Calculated properties

According to HISS, a sheet of Hf2Zr2SnS10 (C2/m) (1 layer) has an effective mass of electrons of 0.45 mₑ.
According to PBEsol, orthorhombic ordered Al0.5In0.5S (Pmn21) has an effective mass of electrons of 0.36 mₑ.
According to TASK, rhombohedral BaSb2AlGaO7 (R3) has an effective mass of electrons of 0.97 mₑ.
At the HSE06 level, K3ScH6 (C2/m) shows an effective mass of electrons of 0.74 mₑ.
According to r2SCAN, tetragonal Cs2SnBr4I2 (I4/mmm) has an effective mass of electrons of 0.36 mₑ.
According to LDA, rhombohedral Mg2Cd3SSe4 (R3m) has an effective mass of electrons of 0.11 mₑ.
According to r²SCAN+rVV10, SrSn2Te3 (Pmc21) (remark: doubtful) has an effective mass of electrons of 0.18 mₑ.
At the r2SCAN level, K2CdGeSe4 (I-42m) shows an effective mass of electrons of 0.49 mₑ.
At the PBEsol level, orthorhombic BaScAgS2Se (Cmcm) shows an effective mass of electrons of 0.91 mₑ.
At the PBEsol level, monoclinic MgZn4SeTe4 (Cm) shows an effective mass of electrons of 0.11 mₑ.
At the PBEsol level, MgAg2GeS4 (I-4) shows an effective mass of electrons of 0.17 mₑ.
At the LDA level, a freestanding sheet of rhombohedral Sn2O3 (R-3) (number of layers: 1) shows an effective mass of electrons of 0.87 mₑ.
At the r²SCAN+D3(BJ) level, CuSO4 (P21/m) (remark: not the ground state) shows an effective mass of electrons of 3.83 mₑ.
At the rev-vdW-DF2 level, Hg2SeS (P21/m) shows an effective mass of electrons of 0.30 mₑ.
At the r2SCAN level, tetragonal ZrGeO4 (P4/nbm) shows an effective mass of electrons of 1.20 mₑ.
At the HSE12s level, trigonal Li2PtBr6 (P-31m) shows an effective mass of electrons of 1.76 mₑ.
According to HSE06+D3(BJ), a freestanding sheet of orthorhombic SnTeS4 (Pmn21) (thickness of 2 layers) (remark: doubtful) has an effective mass of electrons of 0.42 mₑ.
According to r²SCAN+rVV10, a freestanding sheet of monoclinic SnCl2 (C2/m) (thickness of 2 layers) has an effective mass of electrons of 0.85 mₑ.
According to HISS, tetragonal Cs2HgSnTe4 (I-42m) has an effective mass of electrons of 0.35 mₑ.
At the HISS level, Zn2Cd4S5Se (P1) shows an effective mass of electrons of 0.18 mₑ.
At the r²SCAN+rVV10 level, rhombohedral Sn2HfSiO6 (R3) shows an effective mass of electrons of 0.96 mₑ.
At the LAK level, Al4AsSb3 (P3m1) shows an effective mass of electrons of 0.17 mₑ.
At the HSE06 level, Zn2PBr (I-42d) shows an effective mass of electrons of 0.18 mₑ.
At the HSE06 level, tetragonal LiCu2TaS4 (P-42m) shows an effective mass of electrons of 1.04 mₑ.